Simulation summary

When a (001)-oriented rock-salt MgO/BeO superlattice (2 and 1 cation planes in turn, stress-free, space group Cm, pseudocubic axes a ≤ b, single domain at 0 K and fixed strain) is calculated with DFT-PBEsol (remark: not checked against measurements; the rock-salt cell is probably only metastable; functionals give different forms of the rock-salt cell; functionals disagree over twofold along one direction; functionals disagree on how polar it is; r2SCAN+rVV10 misses the rise in permittivity seen in real (Be,Mg)O films), the smallest principal static dielectric constant ε_s,min is 7.80, the intermediate principal static dielectric constant is 7.99 and the largest principal static dielectric constant is 10.5.